In₄P₂AsSb (P3m1, #156) by PBEsol -> elastic constant C44 20.97 GPa, Poisson's ratio (Hill average) 0.309, Vickers hardness (empirical estimate) 3.681 GPa, longitudinal speed of sound in a polycrystal 4.087 km/s, transverse speed of sound in a polycrystal 2.151 km/s, elastic Debye temperature 235.0 K